Computed values

Q: What does r²SCAN+rVV10 give for HoPS₂Se₂ in #2?
A: The NN P–S separation is 2.00 angstrom, the NN P–Se separation is 2.22 angstrom and the NN Ho–S separation is 2.70 angstrom.

Task: estimate the r²SCAN+rVV10 result for C₄H₅DyN₂O₇S in #14.
Answer: NN O–H separation 0.98 angstrom, NN N–H separation 1.01 angstrom, NN C–H separation 1.07 angstrom, NN C–O separation 1.26 angstrom, NN C–N separation 1.32 angstrom and C–C nearest-neighbor distance 1.37 angstrom

Q: What does DFT-r2SCAN give for Ni₅Pt in #123?
A: The Ni–Ni nearest-neighbor distance is 2.45 angstrom and the Pt–Pt nearest-neighbor distance is 2.59 angstrom.

Task: estimate the r²SCAN+U result for Na₂NpO₆Sr₂ in #12.
Answer: NN Np–O separation 2.05 angstrom, NN Na–O separation 2.39 angstrom and NN Sr–O separation 2.47 angstrom